DFT results

r²SCAN predicts that an O atom (neighbours Ga at 1.82 Å (which has 4 O), Zn at 2.03 Å (4 O), In at 2.10 Å (6 O)) in a-InGaZnO4 cooled at a rate of 3 × 10¹² K/s (quenched, defect-free, sample ID 5) (remark: not checked against measurements; a learned potential made the glass) has an initial-state O 1s core-level binding energy shift relative to the O average in the defect-free film of 0.00 eV.